First-principles data

We ran r2SCAN on BaP2O6 [P1] and found that its computed Eg (direct) is 6.11 eV.

We ran HSE06 on Sm3BiO7 [Amm2] (remark: 4f levels left out) and found that its computed Eg (direct) is 3.09 eV.